First-principles data

## Ta4WC5 (I4/m), +4.5% uniaxial strain along [001], other dimensions held
PBE results
mean nearest-neighbour distance: 2.214 Å
shortest Ta–neighbor distance in the first coordination shell: 2.210 Å
distance from Ta to its farthest first-shell neighbor: 2.327 Å